When RbKNaReO4 in I-4, #82 is calculated with SCAN+rVV10 (remark: doubtful: the cell and its end members may not have kept one structure), the ΔH_mix relative to RbK2ReO4 (I-4) and RbNa2ReO4 (I-4) is -14.93 meV atom⁻¹.